DFT results

Q: What does MACE-MPA-0 (machine-learned potential) give for BaCu2SiS4 (I-42m)?
A: The bulk modulus is 54 GPa.

Task: estimate the PET-MAD-S 1.6 (machine-learned potential) result for Al3BN2As2 (Cm).
Answer: bulk modulus 127 GPa